With r²SCAN ΔSCF on r²SCAN+rVV10 geometries, we obtain for a Ga atom (in CH3Ga; bonded to C, and to 3 Ir of the surface) of reacted GaMe3 (split into CH3Ga (on Ir) and 2 × CH3 (on Ir)) on clean Ir(111) surface (coverage 0.98 per nm²) (remark: not checked against measurements; other products may be lower) a core-level Ga 2p3/2 binding-energy shift (relative to Ga bonded to 3 C in gaseous GaMe3, after adding the adsorbate-free surface's work function) of -1.49 eV, an initial-state part of the Ga 2p3/2 shift (relative to Ga bonded to 3 C in gaseous GaMe3, after adding the adsorbate-free surface's work function) of 1.75 eV and a final-state (screening) part of the Ga 2p3/2 shift (relative to Ga bonded to 3 C in gaseous GaMe3, after adding the adsorbate-free surface's work function) of -3.24 eV.
Calculations on a Ga atom (in C2H6Ga; bonded to 2 C, and to 2 O of the surface) of reacted GaMe3 (split into C2H6Ga (on O) and CH3 (on Ga)) on clean amorphous InGaZnO₄ surface (coverage 0.86 per nm²) with HSE06 ΔSCF on r²SCAN+rVV10 geometries (remark: its lab check passed, but had no case like this; one small patch, and a learned potential made the glass; other products may be lower) yield a ΔE_B(Ga 2p3/2) relative to the substrate line of -0.05 eV.
Calculations on a Ga atom (in CH3Ga; bonded to C, and to 2 N and Al of the surface) of reacted GaMe3 (split into CH3Ga (on Al and N) and 2 × CH3 (on Al)) on pristine AlN(101̄0) (coverage 1.08 per nm²) with PBEsol ΔSCF on r²SCAN+rVV10 geometries (remark: not checked against measurements; other products may be lower) yield a shift in gallium 2p3/2 core-electron binding energy (ΔCEBE) from Ga bonded to 3 C in the free Ga(CH₃)₃ molecule of -0.25 eV.
Calculations on a Ga atom (in a molecule with no bond to the surface; bonded to 3 C) of intact adsorbed GaEt3 on amorphous SiO2 with 4.1 Si-CH3 per nm² (coverage 0.69 per nm²) with HSE06 ΔSCF on r²SCAN+rVV10 geometries (remark: not checked against measurements; one small patch, and a learned potential made the glass) yield a core-level Ga 2p3/2 binding-energy shift (relative to Ga bonded to 3 C in gaseous GaEt3) of -1.52 eV.
Calculations on a Ga atom (in C4H10Ga; bonded to 2 C, and to 2 O of the surface) of reacted GaEt3 (split into C4H10Ga (on Al and O) and C2H5 (on Al)) on bare α-Al2O3(0001) (coverage 0.73 per nm²) with PBEsol ΔSCF on r²SCAN+rVV10 geometries (remark: not checked against measurements; other products may be lower) yield a core-level Ga 2p3/2 binding-energy shift (relative to Ga bonded to 3 C in gaseous GaEt3) of 0.20 eV.
Calculations on a Ga atom (in C4H10Ga; bonded to 2 C, and to Si of the surface) of reacted GaEt3 (split into C4H10Ga (on Si) and C2H5 (on Si)) on pristine p(2×2)-reconstructed Si(100) with buckled dimers (coverage 0.85 per nm²) with HSE06 ΔSCF on r²SCAN+rVV10 geometries (remark: not checked against measurements; other products may be lower) yield a core-level Ga 2p3/2 binding-energy shift (relative to Ga bonded to 3 C in gaseous GaEt3) of -0.89 eV.
With r²SCAN ΔSCF on r²SCAN+rVV10 geometries, we obtain for a Ga atom (in C4H10Ga; bonded to 2 C, and to 4 W of the surface) of reacted GaEt3 (split into C4H10Ga (on W) and C2H5 (on W)) on clean W(110) surface (coverage 0.88 per nm²) (remark: not checked against measurements; other products may be lower) a core-level Ga 2p3/2 binding-energy shift (relative to Ga bonded to 3 C in gaseous GaEt3, after adding the adsorbate-free surface's work function) of -1.78 eV, an initial-state part of the Ga 2p3/2 shift (relative to Ga bonded to 3 C in gaseous GaEt3, after adding the adsorbate-free surface's work function) of 1.36 eV and a final-state (screening) part of the Ga 2p3/2 shift (relative to Ga bonded to 3 C in gaseous GaEt3, after adding the adsorbate-free surface's work function) of -3.14 eV.
With HSE06 ΔSCF on r²SCAN+rVV10 geometries, we obtain for a Ga atom (in C2H6GaO; bonded to O and C, and to 2 O of the surface) of the adsorbed product of the step O-GaEt2* + H2O → O-GaEt(OH)* + C2H6 (earlier: GaEt3 binds at O-H and loses Et as C2H6) on hydroxyl-terminated wurtzite ZnO(0001) with bridging OH at a surface density of 5.6 nm⁻² (coverage 0.92 per nm²) (remark: not checked against measurements; the slab has an unscreened polarization field; the product may have lower forms) a core-level Ga 2p3/2 binding-energy shift (relative to Ga bonded to 3 C in gaseous GaEt3) of -2.54 eV.